Calculated properties

We ran G0W0@ωB97X-D3(BJ)//ωB97X-D3(BJ) on gaseous CNMe (name: methyl isocyanide) (remark: not checked against measurements) and found that its ionization energy of occupied level 5, counted from the highest, degenerate levels grouped is 25.2 eV and its ionization energy of occupied level 6, counted from the highest, degenerate levels grouped is 30.2 eV.
When gaseous CCl4 (name: carbon tetrachloride) is calculated with G0W0@ωB97X-D3(BJ)//ωB97X-D3(BJ) (remark: not checked against measurements), the ionization energy of occupied level 5, counted from the highest, degenerate levels grouped is 20.5 eV, the ionization energy of occupied level 6, counted from the highest, degenerate levels grouped is 25.9 eV and the ionization energy of occupied level 7, counted from the highest, degenerate levels grouped is 29.9 eV.